Computed values

* NiPd$_2$Sn$_4$ (Cm), biaxially strained by -3% in the (010) plane: LDA calculated E$_g$ 0.00 eV
* C4H11NO2Te (Pmn21): r2SCAN+D3(BJ) calculated E$_g$ 3.10 eV
* NSe$_2$ (Im-3): CAM-B3LYP calculated E$_g$ 3.17 eV
* Ti$_2$Fe$_2$RhCuAl$_2$ (P-4m2): GGA-PBEsol calculated E$_g$ 0.00 eV
* Ta$_2$Se$_3$ (P2$_1$/m), +0.5% strain applied along the [100] axis: GGA-PBEsol calculated E$_g$ 0.00 eV
* InYAl2N4 (P3m1), +3% biaxial strain in the (0001) plane, other dimensions held: LDA calculated E$_g$ 1.19 eV
* Ba3La4O9 (R3): r²SCAN calculated E$_g$ 3.38 eV
* trifluoroiodomethane (Cmc2$_1$), biaxially strained by -0.75% in the (010) plane: LDA calculated E$_g$ 3.34 eV
* Sn$_2$Te$_3$ (P1): WC calculated E$_g$ 0.26 eV
* scheelite-type yttrium orthovanadate (I4$_1$/a), -4.5% strain applied along the [001] axis: DD-RSH-CAM calculated E$_g$ 5.69 eV [lab value: unstrained YVO4 (I41/amd): band gap = 3.5 eV (host of activated phosphor)]
* NbMoSi$_2$C$_4$ (P3m1), ordered, space group P3m1, 30% unlike pairs: WC calculated E$_g$ 0.00 eV
* Cu$_2$HgSnSTe$_3$ (Cm): LDA calculated E$_g$ 0.00 eV